DFT results

At the HSE06 level, the (110) surface plane of RbCl2F (space group P4/mmm) (thickness t = 14.0 Å) shows a theoretical band gap of 4.21 eV.
According to HSE06, Tl4Ga4S6TeSe (space group Cm) (remark: doubtful: it relaxed to a cell whose proportions differ from the given one's by over 8%) has a theoretical band gap of 1.53 eV.
At the PBEsol level, the (010) surface plane of AgCu3Au4Sn4 (space group C2/m) (thickness t = 6.5 Å) shows a theoretical band gap of 0.00 eV.
According to HSE06, the (101) surface of LaPd4Sn2 (space group I4/mcm) (14.6 Å film) has a theoretical band gap of 0.00 eV.